Computed values

Q: What does HSE06 give for the (10-10) surface of Ti6N2O (P-31m) (4.5 Å film)?
A: The density of states within about 0.2 eV of the Fermi level is 0.446 states/eV per atom.

Q: What does BEEF-vdW give for a (110) slab of intermetallic PdAu3Al (C2/m) (slab thickness = 11.4 Å)?
A: The density of states within about 0.2 eV of the Fermi level is 0.311 states/eV per atom.

Q: What does r²SCAN give for a (100) slab of niobium palladium silicide Nb2PdSi2 (P4/mbm) (slab thickness = 9.6 Å)?
A: The density of states within about 0.2 eV of the Fermi level is 0.746 states/eV per atom.

Q: What does GGA-PBEsol give for a (010) slab of palladium copper germanide Pd6Cu5Ge (Cmmm) (slab thickness = 12.6 Å)?
A: The density of states within about 0.2 eV of the Fermi level is 0.323 states/eV per atom.

Q: What does BEEF-vdW give for the (100) surface of CeOs2Si2 (I4/mmm) (4.2 Å film) (remark: doubtful)?
A: The density of states within about 0.2 eV of the Fermi level is 1.496 states/eV per atom.

Task: estimate the TASK result for a film, in (101) orientation, of intermetallic LaYAu4 (ca. 10 Å thick, outermost gold exchanged for silver).
Answer: density of states within about 0.2 eV of the Fermi level 0.484 states/eV per atom

Task: estimate the HSE06 result for a (10-10) slab of intermetallic SrPdIn (P-62m) (slab thickness = 13.0 Å) (remark: doubtful).
Answer: density of states within about 0.2 eV of the Fermi level 0.494 states/eV per atom

Task: estimate the N12 result for a (001) slab of NiSbTe (P2_13) (slab thickness = 6.3 Å).
Answer: density of states within about 0.2 eV of the Fermi level 0.810 states/eV per atom

Q: What does r²SCAN+D3(BJ) give for a freestanding sheet of titanium molybdenum rhenium sulfide TiMoReS6 (Cm) (N = 2 layers)?
A: The density of states within about 0.2 eV of the Fermi level is 0.179 states/eV per atom.

Q: What does HSE06 give for a (110) slab of intermetallic Mo3Cr (P4/mmm) (slab thickness = 8.7 Å)?
A: The density of states within about 0.2 eV of the Fermi level is 0.592 states/eV per atom.

Q: What does r²SCAN give for the (100) surface of Ag4Al5 (P-1) (4.0 Å film)?
A: The density of states within about 0.2 eV of the Fermi level is 0.476 states/eV per atom.

Task: estimate the HSE06 result for a (110) slab of intermetallic WIr (P4/mmm) (slab thickness = 5.8 Å).
Answer: density of states within about 0.2 eV of the Fermi level 0.738 states/eV per atom